Simulation summary

| formula | symmetry | case | functional | remark | result |
|---|---|---|---|---|---|
| ordered In₀.₂₅Ga₀.₁₂₅Al₀.₆₂₅N | Cm | neutral native Ga interstitial, supercell of 32 atoms | r²SCAN | doubtful: the moment doesn't fit the electron count, so bands are partly filled on this k-mesh | net spin moment of the cell 0.778 μB; largest spin moment on one atom 0.063 μB |
| BaYMn₄P₄ | P4/mmm | neutral Mn vacancy, supercell of 40 atoms | r²SCAN | doubtful | mean outward shift of the defect site's first shell of neighbours 0.005 Å; largest shift of a host atom 0.088 Å |
| IrGa₄Al | I4/mcm | - | rev-vdW-DF2 | - | density of states within about 0.4 eV of the Fermi level 0.358 states/eV per atom |
| LaPt₄Zn₂Al(101̄0) | R3̄m | t_film = 4.9 Å | HSE | - | computed band gap 0.00 eV |
| BaCa₄Zn(110) | P4/mmm | t_film = 8.1 Å | HSE | - | work function 2.67 eV |
| MgScPt₄Si₂ | Amm2 | Au dopant on a Pt site (site 2 of 2), 1 out of 12 | r²SCAN | - | substitution energy 1.02 eV |
| SrZn3 | R-3m | (11-20) surface, 6.5 Å film | OFR2 | - | work function 3.44 eV |
| Ba₅Au₂Ga | Fmmm | Cu dopant on an Au site, 1 out of 8 | vdW-DF-C09 | doubtful: it includes the strain energy of another functional's geometry | substitution energy 1.56 eV |
| NaLiBe2As2 | P-3m1 | (11-20) surface, 7.6 Å film | HSE | - | computed band gap 1.98 eV |
| RbO2F2 | C2/m | (100) surface, 10.0 Å film | GGA-PBEsol | - | mean distance to the nearest neighbour 1.795 Å; distance between the film's outermost nuclei 7.214 Å; shortest distance between two atoms 1.173 Å |
| SrIrZn2 | R-3m | (11-20) surface, 10.7 Å film | OFR2 | - | density of states within about 0.2 eV of the Fermi level 0.554 states/eV per atom |
| Hf₂VC₃ | P3̄m1 | - | LDA | doubtful: it includes the strain energy of another functional's geometry | formation energy -0.77 eV/atom |